* rhombohedral ordered Mg0.5Cd0.5Te(11-20) surface (R3m, No. 160), 7.0 Å film: PBE mean distance to the nearest neighbour 2.780 Å, distance between the film's outermost nuclei 5.038 Å, shortest distance between two atoms 2.753 Å